DFT results

| Crystal | Case | Theory | Remark | Reaction energy (to the separated products) [eV] |
|---|---|---|---|---|
| amorphous SiO2 with a surface F coverage of 4.1 nm⁻² | etch step (*O)SiF3 + *Si-F → *O-*Si + SiF4(g), where the two that stay were already bonded before the step (SiF4 leaving, with a neighbour's F; once the site has reacted with 1 HF), at the Si that starts bonded to F at 1.56, F at 1.57, F at 1.57 and O at 1.61 Å, whose 1.61 Å bond breaks, 1.45 nm² cell | rev-vdW-DF2//r2SCAN+rVV10 | r2SCAN+rVV10 missed its lab check on desorption; one patch of a glass that a learned potential made; one site of one small amorphous model; the surface is metastable, as it has a lower form | 2.99 |